r2SCAN predicts that AlGa₂Sr₂(010) [C2/m] (6.9 Å film) has a surface energy of 0.8 J/m2.

PET-MAD-S 1.6 (machine-learned potential) predicts that HfPt₈(100) [I4/mmm] (8.4 Å film) has a surface energy of 2.2 J/m2.

HSE06 predicts that AtPZn₂(110) [I-42d] (8.5 Å film) has a surface energy of 0.3 J/m2.

r2SCAN predicts that the (110) surface of NpO2 [Fm-3m] (9.4 Å film) (remark: doubtful: it includes the strain energy of another functional's geometry) has a surface energy of 1.4 J/m2.